DFT results

Within HSE06+D3(BJ), interstitial hydrogen near the interface between amorphous SiO2 and monolayer MoS2 (0.4 Å into monolayer MoS2 from interface 1, bonded to 1 O in charge state +1 and to 1 H in charge state -1) (remark: one site in one model; a metastable level; the defect moves or rebonds away from this site; its depth differs with its charge; this method missed its lab check) is found to have a transition level above valence band of monolayer MoS2 (0/-1) of 1.50 eV, a transition level below conduction band of monolayer MoS2 (0/-1) of 0.62 eV, a transition level above valence band of amorphous SiO2 (0/-1) of 4.20 eV and a transition level below conduction band of amorphous SiO2 (0/-1) of 3.27 eV. Within TASK, interstitial H near the interface of amorphous Al2O3 on monolayer MoS2 (0.4 Å into the monolayer MoS2 from interface 2, bonded to 1 O at charge +1, bonded to 1 Al at charge -1) (remark: one site in one model; not converged with the cell's size; its depth differs with its charge; the same calculation in HSE06 missed its lab check) is found to have a transition level above valence band of monolayer MoS2 (+1/-1) of 1.55 eV. Within r2SCAN+rVV10, a V_S–F pair near the amorphous HfO2/1L MoS2 heterointerface (1L-MoS2 side of interface 1, defect-interface separation 1.5 Å) (remark: one site in one model; one charge is only metastable; the same calculation in HSE06 missed its lab check) is found to have a transition level above valence band of monolayer MoS2 (0/-1) of 1.75 eV and a transition level above valence band of monolayer MoS2 (-1/-2) of 2.24 eV.